{"formula": "GeHfO3", "sg": "P21/m", "xc": "MN15-L", "m_e* [m_0]": 0.89}
{"formula": "PbBa2SrTeSe3", "sg": "Pm", "xc": "optB88-vdW", "m_e* [m_0]": 0.31}
{"formula": "aluminium monoxycarbide (Al2CO)", "sg": "R-3m", "xc": "r²SCAN+rVV10", "m_e* [m_0]": 0.30}
{"formula": "K2TeI4", "sg": "I4/mmm", "xc": "GGA-PBEsol", "m_e* [m_0]": 0.42}
{"formula": "HgMnSr2O2Se2", "sg": "Cm", "xc": "HSEsol", "m_e* [m_0]": 0.22}
{"formula": "GaInAu2Te4", "sg": "P1", "xc": "TM", "remark": "doubtful: the gap is so narrow that the bands may be inverted", "m_e* [m_0]": 0.37}
{"formula": "Cu2InAlSe2S2", "sg": "P1", "xc": "GGA-PBEsol", "m_e* [m_0]": 0.10}
{"formula": "K2RbOCl", "sg": "P4/mbm", "xc": "LDA (VWN)", "m_e* [m_0]": 0.36}
{"formula": "AlInZnTe4", "sg": "I-4", "xc": "mTASK", "remark": "doubtful", "m_e* [m_0]": 0.35}
{"formula": "PtSnS2Se2", "sg": "C2/m", "xc": "r²SCAN+rVV10", "remark": "doubtful", "m_e* [m_0]": 0.47}
{"formula": "Al2SeSH2", "sg": "P1", "xc": "r²SCAN+D3(BJ)", "remark": "doubtful", "m_e* [m_0]": 0.74}
{"formula": "Mg2Ca2Sr2As3P", "sg": "Cm", "xc": "GGA-PBEsol", "m_e* [m_0]": 0.32}
{"formula": "In2Ag2Se3S", "sg": "C2", "xc": "r2SCAN meta-GGA", "m_e* [m_0]": 0.08}
{"formula": "Ca3Sr3As4P2", "sg": "P-62m", "xc": "HSE06 hybrid DFT", "m_e* [m_0]": 0.21}
{"formula": "AlScZn3S6", "sg": "R3m", "xc": "r²SCAN+D3(BJ)", "m_e* [m_0]": 0.70}
{"formula": "Al4GeO8", "sg": "C2/m", "xc": "r²SCAN+D3(BJ)-ATM", "m_e* [m_0]": 0.43}
{"formula": "Sn3STe2", "sg": "Cm", "xc": "r2SCAN meta-GGA", "remark": "doubtful", "m_e* [m_0]": 0.15}
{"formula": "Al6AsSb5", "sg": "P3m1", "xc": "DFT-LDA", "m_e* [m_0]": 0.12}
{"formula": "ZnCd5SeS3Te2", "sg": "Cm", "xc": "r2SCAN meta-GGA", "m_e* [m_0]": 0.13}
{"formula": "Li2NaN9", "sg": "C2/m", "xc": "GGA-PBEsol", "m_e* [m_0]": 1.39}
{"formula": "Zn3Hg2MgSe6", "sg": "P3m1", "xc": "r2SCAN meta-GGA", "m_e* [m_0]": 0.08}
{"formula": "PdCsO6Br", "sg": "P312", "xc": "GGA-PBEsol", "m_e* [m_0]": 1.51}
{"formula": "ordered In0.2Ga0.8P", "sg": "Imm2", "xc": "GGA-PBEsol", "remark": "doubtful", "m_e* [m_0]": 0.10}
{"formula": "W4Se3S3Te2", "sg": "P1", "xc": "rVV10", "remark": "doubtful: it relaxed to a cell whose proportions differ from the given one's by over 8%", "m_e* [m_0]": 0.54}
{"formula": "Bi3K3Te2SSe3", "sg": "Cm", "xc": "r2SCAN meta-GGA", "m_e* [m_0]": 0.20}
{"formula": "MgGe3S2Se2", "sg": "R-3m", "xc": "r2SCAN meta-GGA", "remark": "doubtful", "m_e* [m_0]": 0.29}
{"formula": "Na2FrAsS4", "sg": "I-42m", "xc": "GGA-PBEsol", "m_e* [m_0]": 0.85}
{"formula": "Zn2Be2TeSe3", "sg": "Pm", "xc": "MN12-L", "remark": "doubtful", "m_e* [m_0]": 0.33}
{"formula": "ordered K1.5Na0.5S", "sg": "P-4m2", "xc": "r2SCAN meta-GGA", "m_e* [m_0]": 0.36}
{"formula": "Na3TaSSe3", "sg": "R3m", "xc": "SG4", "m_e* [m_0]": 2.26}
{"formula": "AuAgK6O2", "sg": "P-6m2", "xc": "GGA-PBEsol", "m_e* [m_0]": 0.70}
{"formula": "Li4NCl", "sg": "R-3m", "case": "+1% biaxial strain in the (0001) plane, other dimensions held", "xc": "GGA-PBEsol", "m_e* [m_0]": 0.43}